r2SCAN+rVV10 gives W(CO)$_{6}$ adsorbed on hydroxylated monoclinic HfO$_{2}$($\bar{1}$11) with 2.3 × 10¹⁴ terminal and 2.3 × 10¹⁴ bridging OH per cm² (molecular adsorption, coverage 0.76 nm⁻²) (remark: a bond of the surface opens) a net atoms-in-molecules (Bader) charge on the adsorbate of -0.24 e and an adsorbate-induced shift of the vacuum level of 0.33 eV.
r2SCAN meta-GGA predicts that an In atom (bonded to 6 O; 3.35 Å from the defect) at interstitial H (charge -1; as a hydroxyl; nearest metals Ga at 2.3 Å, Ga at 2.8 Å, In at 3.3 Å, In at 3.3 Å and In at 3.6 Å) in amorphous InGaZnO$_{4}$ quenched at 270 K/ps (remark: not checked against measurements; a learned potential made the glass; metals trap two of the electrons, and in HSE06 such forms are almost never as stable as charge +1; without the cell's charged background, about 0.2 eV higher per unit of positive charge; with the core hole its sign may differ) has an initial-state In 1s binding energy relative to the average for indium in the defect-free film of -0.28 eV and an initial-state ΔBE(In 1s) vs. the same atom without the defect of -0.03 eV.
HSE06-D3//r2SCAN+rVV10 predicts that TiF$_{4}$ adsorbate on the (0001) surface of α-quartz SiO$_{2}$ with a geminal silanol coverage of 9.7 per nm² (molecular adsorption, coverage 0.70 nm⁻²) (remark: the same calculation in r2SCAN+rVV10 missed its lab check) has an E$_{slab}$+ads − E$_{slab}$ − E$_{ads}$,free of -0.75 eV.
RPBE//r2SCAN+rVV10 gives the reaction Al* + 3 F* + SiBr4(g) → Al vacancy + AlF2Br(g) + SiFBr3(g) at a top Al atom (originally bonded to 3 F and 3 O) on fluorinated α-Al$_{2}$O$_{3}$ (0001) surface with an F coverage of 10.2 nm⁻² (after surface restructuring, in a cell of 1.37 nm²) (remark: r2SCAN+rVV10 missed its lab check on which materials etch; the starting site has a lower form; the surface has many rebuilt forms, and lower ones may exist) a ΔE$_{overall}$ per atom removed of 2.58 eV.
optB88-vdW//PBE0-D3(BJ) predicts that the gas-phase reaction Al(N(CH3)2)2Cl → AlH(N(CH3)2)Cl + CH3NCH2 (remark: the same calculation in ωB97M-V missed its lab check on main-group barriers) has an activation enthalpy at 298 K (one step) of 154.6 kJ/mol.
r2SCAN meta-GGA gives Ti solute at the Σ7(321)[$\bar{1}$11] STGB of fcc Rh (on a Rh site at a distance of 1.4 Å from the grain boundary plane, 1 solute atom per 0.81 nm² of boundary) (remark: this method missed its lab check) an energy change on moving the solute from a substitutional site in bulk Rh to the segregation site of 0.29 eV.
r2SCAN meta-GGA gives an O atom (bonded to 2 In and 1 Ga; 2.68 Å from the defect) at an O vacancy holding two H (charge 0; as two H on metals; the missing O was bonded to 2 Ga and 1 Zn; nearest metals Ga at 1.9 Å, Zn at 1.9 Å, Ga at 2.2 Å, Ga at 2.8 Å and In at 3.6 Å) in amorphous In-Ga-Zn oxide (In:Ga:Zn = 2:1:1) (remark: such values missed their lab check; a learned potential made the glass; includes a lasting rearrangement of the glass) a ¹⁷O quadrupolar coupling constant C_Q of 5.67 MHz and a quadrupolar asymmetry of 0.36.
PBEsol ΔSCF on r2SCAN+rVV10 geometries gives a surface Al atom (bonded to 6 Ru and Al, and to O of the adsorbate; 0.1 Å above the adsorbate-free surface's top heavy atom; one of 2 alike) beside reacted O2 (split into 2 × O (on Al and Ru)) on clean RuAl(110) slab (at a coverage of 1.00/nm²) (remark: its lab check passed, but had no case like this; other products may be lower) an Al 2p3/2 binding energy shift relative to the substrate peak of 0.49 eV.
transition-state theory on optB88-vdW//r2SCAN+rVV10 predicts that the reaction MoO2(acac)2 → C10H13MoO6* + H* (by C-H scission; MoO2(acac)2 = bis(acetylacetonato)dioxomolybdenum) at a full inhibitor layer of acetic acid (bound by AcOH → C2H3O* + O* + ½ H2; 3.9 per nm²) on bare (110) face of molybdenum (A = 1.54 nm², P = 10 Pa) (remark: not checked against measurements; assumes that the H is carried off; with estimated vibrations) has a log10 of the net turnover frequency in s⁻¹ at 150 °C, neglecting competing reactions of -26.4, a log10 of the net turnover frequency in s⁻¹ at 250 °C, neglecting competing reactions of -18.8 and a log10 of the net turnover frequency in s⁻¹ at 350 °C, neglecting competing reactions of -13.7.
harmonic transition-state theory on optB88-vdW//rev-vdW-DF2 predicts that the reaction Ti(CH3CH(CH3)O)4(NH2)* + H* → Ti(CH3CH(CH3)O)3(NH2)* + CH3CH(CH3)OH* on N/Ti-terminated TiN(100) (remark: the same calculation in rev-vdW-DF2 missed its lab check on barriers; the saddle is only one stage's, and another may be higher; the barrier may be too low, as DFT didn't follow the whole path; DFT didn't follow the whole path) has a log10 of the site-normalized forward rate constant in s⁻¹ at unit coverages, 200 °C of -4.0, a log10 of the site-normalized forward rate constant in s⁻¹ at unit coverages, 300 °C of -0.8, a log10 of the site-normalized forward rate constant in s⁻¹ at unit coverages, 400 °C of 1.4 and a log10(k$_{rev}$/s⁻¹) at 300 °C, per site at unit coverages of 3.4.
r2SCAN-D4//ωB97X-D3(BJ) predicts that e + BCl$_{2}$(NCO) → NCO + BCl$_{2}$+ + 2e (dissociative ionization, gas phase) (remark: not checked against measurements) has a 0 K thermochemical limit for the reaction of 12.93 eV.
rev-vdW-DF2 predicts that the band of the scissor of NH2 bonded to two Si (one mode per cell) at the reacting site after the step N-MoF5* + NH3 → N-MoF4(NH2)* + HF (earlier: MoF6 binds at N-H and loses F as HF; one surface proton had also moved) on β-phase Si$_{3}$N$_{4}$ (0001) surface with areal densities of 6.0 NH$_{2}$/nm² and 6.0 NH/nm² (supercell cross-section 1.5 nm²) (remark: not checked against measurements; the product may have lower forms) has an IR intensity per cell from the dynamic dipole normal to the surface of 17 km/mol.
r2SCAN meta-GGA predicts that the 4H polytype of SiC (P6₃mc) in which antimony occupies 0.781% of the silicon sites (3.8×10²⁰ dopants per cm³) (periodic array of neutral dopants, site beside 4 C (hexagonal), at the undoped r2SCAN lattice, a competing form, moved to the site beside 4 C (quasi-cubic), site symmetry 3m) (remark: not checked against measurements) has a relative energy ΔE with respect to the lowest-energy configuration of site symmetry 3m of 0.02 eV, an interatomic distance from Sb averaged over its first nearest neighbors (1NN) of 2.059 Å, a min. NN distance of Sb of 2.058 Å, a length of the longest bond between antimony and its nearest neighbours of 2.063 Å and a displacement of the Sb atom from its ideal lattice site of 0.01 Å.
RPBE + harmonic transition-state theory on rescaled rev-vdW-DF2 geometries and vibrations gives outward diffusion of O at the Si-terminated C54-TiSi2(111) surface (axes a < b < c, the most weakly bound atom of an adsorbed layer of 10.3 O atoms/nm² (7 per cell), with the others left on the surface, from its most stable site up to 2.15 Å deep to that on the surface) (remark: not checked against measurements; the clean surface is partly reconstructed; metastable, as a structure with another adatom moved lies lower) a decimal logarithm of the rate constant k in reciprocal seconds at 200 °C of -10.3, a decimal logarithm of the rate constant k in reciprocal seconds at 300 °C of -6.3 and a decimal logarithm of the rate constant k in reciprocal seconds at 400 °C of -3.4.
r2SCAN-D4//ωB97X-D3(BJ) predicts that the gas-phase dissociative electron attachment e⁻ + ZrCl(OEt) → Zr(OEt) + Cl⁻ (remark: not checked against measurements; a ground state's spin is unsure) has a 0 K thermochemical limit for the reaction of 1.81 eV.
r2SCAN+rVV10//rev-vdW-DF2 gives the dissociation step C2_ads → 2 C$_{ads}$ on Co(0001) (remark: not checked against measurements) a reaction energy relative to isolated adsorbed species, without coadsorbate interactions of 1.29 eV.
rev-vdW-DF2 gives SiClF adsorbed on Si-terminated MnP-type RhSi(011) (axes b < a < c) (remark: this method missed its lab check) a formation energy (gas-phase reference states: HF, SiH$_{4}$, HCl, H$_{2}$) of -3.23 eV.
r2SCAN with HSE06 band edges gives a Ni atom occupying an Al lattice site (Ni$_{\mathrm{Al}}$) in YAG (YAG) (Wyckoff 16a site, 6-fold coordinated by O, mean neighbour distance 1.92 Å) (remark: less sure for a partly filled d or f shell; the host's gap may be too narrow; this method missed its lab check) a charge-state transition level (0/1+) referenced to the VBM of 2.08 eV, a charge-state transition level (0/1+) under the CBM of 4.18 eV, a charge-state transition level (1−/0) referenced to the VBM of 2.59 eV and a charge-state transition level (1−/0) under the CBM of 3.67 eV.
optB88-vdW//rev-vdW-DF2 gives BC adsorbed on Ru(0001) (remark: the same calculation in rev-vdW-DF2 missed its lab check) a formation energy taking BH$_{3}$(g), CH$_{4}$(g) and H$_{2}$(g) as reference states of 0.26 eV.
RPBE//rev-vdW-DF2 gives SiCl$_{2}$I$_{2}$ on Si-terminated tetragonal WSi$_{2}$(112) (remark: the same calculation in rev-vdW-DF2 missed its lab check; an adsorbate has partly split) a chemisorption or physisorption energy (negative if bound) of -0.47 eV and a formation energy (gas-phase reference states: HCl, SiH$_{4}$, HI, H$_{2}$) of -2.96 eV.
DFT (PBEsol) gives perovskite (SrTiO$_{3}$)_4 containing 1 substitutional Ba at Sr positions ((001) film clamped to the lattice of SrVO3, space group Cmm2, pseudocubic axes a ≤ b) (remark: not checked against measurements; for one orientation of the dopants; omits the quantum motion that keeps real SrTiO3 non-polar; includes local shifts around the defects) an average polar displacement of Ti along a of 0.000 Å, an average polar displacement of Ti along b of 0.000 Å and a mean Ti polar displacement along the c axis of 0.175 Å.
LAK on r2SCAN geometries predicts that a Zn atom (bonded to 4 O; to 5 O without the defect; 2.69 Å from the defect) at an O vacancy (charge +2; the missing O was bonded to 2 Ga and 2 Zn; nearest metals Ga at 2.2 Å, Ga at 2.4 Å, Zn at 2.5 Å, Zn at 2.7 Å and Ga at 3.0 Å) in non-crystalline Ga-Zn oxide of metal composition Ga:Zn = 5:1 (remark: such values missed their lab check; a learned potential made the glass; includes a lasting rearrangement of the glass) has a C_Q(⁶⁷Zn) of 41.3 MHz.
r2SCAN meta-GGA gives an In atom (bonded to 5 O; to 6 O without the defect; 2.23 Å from the defect) at an O vacancy (charge 0; the missing O was bonded to 3 In; nearest metals In at 1.7 Å, In at 1.8 Å, In at 2.2 Å, In at 3.2 Å and Ga at 3.6 Å) in a-InGaZnO (In:Ga:Zn = 3:1:1) (remark: not checked against measurements; a learned potential made the glass; with the core hole its sign may differ) an initial-state In 1s binding energy relative to the average for indium in the defect-free film of 0.25 eV and an initial-state ΔBE(In 1s) vs. the same atom without the defect of 0.67 eV.
r2SCAN+rVV10 predicts that a supported Co_6 cluster on bare MgO(100) (adsorbed without reacting with the surface) (remark: this method missed its lab check; the flat form isn't level) has an energy of the heaped or upright form less the flat-lying form of -1.25 eV.